DFT results

AlZnCuPd (F-43m) by BEEF-vdW (remark: doubtful: it includes the strain energy of another functional's geometry) => ΔEf -0.40 eV per atom
AlWMo2Nb2 (Cm) by DFT-HSE06 => average volume per atom 16.3 Å³ per atom
AgBO2 (I-42d), S atom occupying an O lattice site, 1-in-16 replacement by DFT-HSE06 (remark: doubtful: it includes the strain energy of another functional's geometry) => substitution energy E_sub 1.87 eV
AlGaBP3 (Imm2) by DFT-r2SCAN => average volume per atom 17.3 Å³ per atom
Nb5HfB4 (P4/m) by PET-OMat-S (machine-learned potential) => GH 152.2 GPa, VRH-averaged elastic modulus E 373.2 GPa, maximum zone-centre vibrational frequency of the computational cell 634.5 1/cm, mixing enthalpy with respect to P4/mbm Nb3B2 and P4/mbm Hf3B2 11.52 meV atom⁻¹, νH 0.226, longitudinal wave velocity of the polycrystalline aggregate 7.029 km/s
MgZrNi2Bi2 (I-42d), (110) surface, 10.9 Å film by DFT-PBEsol => WF 4.03 eV
MgCa2O3(001) surface (Immm), slab thickness = 9.8 Å by DFT-HSE06 => γ_surf 1.50 J/m2
Ti4BN2 (Cmcm), neutral Ti monovacancy (next to 3 N), 42-site supercell by HSEsol => mean density of states in a window of roughly ±0.4 eV centred on EF 0.351 states/eV per atom
AuPd5Fe2 (Pbam), neutral Au monovacancy, 32-atom supercell, referenced to the pure elements by MACE-MPA-0 (machine-learned potential) => formation enthalpy 1.37 eV
GaRh3Sc2 (P-3m1) by DFT-r2SCAN => mean density of states in a window of roughly ±0.4 eV centred on EF 0.272 states/eV per atom
CoCsC4O4 (I-4), Cl atom occupying an O lattice site, 1-in-16 replacement by rMS-RPBEl => total spin moment ms of the cell 0.999 μB, largest atomic spin magnetic moment 0.336 μB
ZnCd5SeTe5 (Cm), P atom occupying a Te lattice site (site 1 of 5), 1-in-15 replacement by DFT-r2SCAN => substitution energy E_sub 1.54 eV
CaTiSb2 (R3m), Sc substituting for Ca, 1 in 7 by DFT-r2SCAN => mean density of states in a window of roughly ±0.4 eV centred on EF 0.518 states/eV per atom
In2Hf (Cmmm) by DFT-HSE06 => mean density of states in a window of roughly ±0.2 eV centred on EF 0.296 states/eV per atom
AuBaGe (P213), Al atom occupying a Ge lattice site, 1-in-8 replacement by DFT-r2SCAN => substitution energy E_sub 0.11 eV
WP2 (Cmc21), Rh atom occupying a W lattice site, 1-in-12 replacement by r2SCAN+rVV10+SOC => mean density of states in a window of roughly ±0.4 eV centred on EF 0.188 states/eV per atom
Al2NiPt (I-4m2), Ag atom occupying a Pt lattice site, 1-in-9 replacement by MACE-MPA-0 (machine-learned potential) => substitution energy E_sub 1.99 eV
CoGa2 (Cmcm), (001) surface, 12.1 Å film by DFT-HSE06 => mean density of states in a window of roughly ±0.2 eV centred on EF 0.310 states/eV per atom
NiZr5Sb3 (P63/mcm), Zn atom occupying a Ni lattice site, 1-in-4 replacement by HISS (remark: doubtful: the cells may be in different spin or electronic states, so their differences needn't come from the stated change) => mean density of states in a window of roughly ±0.4 eV centred on EF 0.447 states/eV per atom
AlLuB2O6 (R-3), Cl atom occupying an O lattice site, 1-in-24 replacement by DFT-PBEsol => substitution energy E_sub 6.58 eV
Mg2SiO4 (I-42d), N atom occupying an O lattice site, 1-in-24 replacement by DFT-PBEsol => theoretical occupied-unoccupied gap 0.995 eV
Al2Au8Mg(110) surface (C2/m), slab thickness = 7.7 Å by DFT (LDA) => WF 5.22 eV
Mo5Nb4Ti(101) surface (P4/mmm), slab thickness = 12.5 Å by rVV10 => WF 4.12 eV
PdNiMn2 (P4/mmm) by BEEF-vdW => magnetic moment per atom 2.17 μ_B/atom